Ni/Si-terminated NiSi(111) with one Ni atom 1.7 Å below the surface replaced by Ru, unit cell with b < a < c
functional: r2SCAN+rVV10 on rescaled rev-vdW-DF2 geometries
remark: the same calculation in rev-vdW-DF2 missed its lab check on pure metals
substitution energy of Ru for Ni relative to solid Ru and ferromagnetic bulk Ni: -0.21 eV
seg. energy (ref. like site at depth 4.0 Å, negative favors this site): -0.26 eV

bromine incorporated at one Si lattice site 4.4 Å beneath the Si-terminated (112) surface of MoSi₂ (tetragonal)
functional: RPBE on rescaled rev-vdW-DF2 geometries
remark: the same calculation in rev-vdW-DF2 missed its lab check on pure metals
Br-for-Si substitutional energy with μ(Br) = E(HBr, gas) − ½E(H₂, gas) and μ(Si) = E(solid Si) per atom: 4.31 eV

Sn in place of one Ru atom in the top plane of the Ru(0001) surface
functional: r2SCAN+rVV10 on rescaled rev-vdW-DF2 geometries
remark: the same calculation in rev-vdW-DF2 missed its lab check on pure metals
substitution energy E_sub (Sn from solid α-Sn, Ru to solid Ru): -1.92 eV
seg. energy (ref. like site at depth 4.2 Å, negative favors this site): -2.65 eV

Mo_Rh in Rh(110) (site depth 5.2 Å)
functional: rev-vdW-DF2
remark: this method missed its lab check on pure metals
substitutional formation energy E_form (Mo supplied by solid molybdenum, Rh removed to solid rhodium): -1.02 eV

substitutional Ge on the Si site 4.6 Å below the Si/Ti-terminated C54-TiSi₂(131) surface, unit cell with a < b < c
functional: RPBE on rescaled rev-vdW-DF2 geometries
remark: the same calculation in rev-vdW-DF2 missed its lab check on pure metals
substitutional formation energy E_form (Ge supplied by solid germanium, Si removed to solid silicon): 0.33 eV

substitutional Ga at a lattice site 2.2 Å below the stepped Ir(211) surface
functional: r2SCAN+rVV10 on rescaled rev-vdW-DF2 geometries
remark: the same calculation in rev-vdW-DF2 missed its lab check on pure metals
E_form(Ga_Ir) with respect to GaH₃(g) − 3/2 H₂(g) and solid Ir: -2.43 eV
seg. energy (ref. like site at depth 4.6 Å, negative favors this site): -0.55 eV

substitutional B at a lattice site 0.7 Å below the stepped Mo(321) surface
functional: RPBE on rescaled rev-vdW-DF2 geometries
remark: the same calculation in rev-vdW-DF2 missed its lab check on pure metals
E_form(B_Mo) with respect to BH₃(g) − 3/2 H₂(g) and solid Mo: -0.22 eV
seg. energy (ref. like site at depth 4.0 Å, negative favors this site): -1.36 eV

C_Rh in RhSi(011) (structure type MnP, Si termination, depth 0.5 Å), shortest axis b, longest axis c, carbon relaxes out of the lattice site
functional: r2SCAN+rVV10 on rescaled rev-vdW-DF2 geometries
remark: the same calculation in rev-vdW-DF2 missed its lab check on pure metals
reaction energy for C substitution on the Rh site, consuming CH₄(g) and producing 2 H₂(g) and Rh(s): 5.09 eV